| Crystal | Symmetry | System | Functional | Result |
|---|---|---|---|---|
| Ca2Ta2O7 | Fd-3m | -4.5% uniaxial strain along [111] | GGA-PBEsol | strain energy 22.58 meV/atom; axial stress under uniaxial loading (tensile positive) -12.43 GPa |
| B3 beryllium sulfide | - | (110) in-plane biaxial strain of -1.5% | r²SCAN | strain energy 4.782 meV/atom; mean in-plane stress σ$_∥$ (positive = tensile) -3.497 GPa |
| 2H-barium nickelate | P6$_3$/mmc, #194 | under biaxial strain of +3% in the (0001) plane, other dimensions fixed | PET-OMAD-S (machine-learned potential) | strain energy 15.25 meV/atom; mean in-plane stress σ$_∥$ (positive = tensile) 5.738 GPa |
| BeZn$_4$S$_4$Te | R3m, #160 | -3.6% strain along the [11-20] axis, no transverse cell relaxation | PET-MAD-S 1.6 (machine-learned potential) | strain energy 9.776 meV/atom; axial stress under uniaxial loading (tensile positive) -4.411 GPa |
| B1 magnesium oxide | - | (110) in-plane biaxial strain of +2.4% | r²SCAN | strain energy 12.40 meV/atom; mean in-plane stress σ$_∥$ (positive = tensile) 9.075 GPa |
| stannite Cu$_2$HgSnS$_4$ | - | [100] axis strained uniaxially by -0.8% | MACE-MPA-0 (machine-learned potential) | strain energy 0.137 meV/atom; axial stress under uniaxial loading (tensile positive) -0.241 GPa |
| ZrAl3-type Pd$_3$In | I4/mmm, #139 | (100) in-plane biaxial strain of +1% | OFR2 | strain energy 1.308 meV/atom; mean in-plane stress σ$_∥$ (positive = tensile) 1.782 GPa |
| zinc-blende GaN | F-43m | +2.4% biaxial strain in the (110) plane, other dimensions held | GFN1-xTB (tight binding) | strain energy 10.32 meV/atom; mean in-plane stress σ$_∥$ (positive = tensile) 5.011 GPa |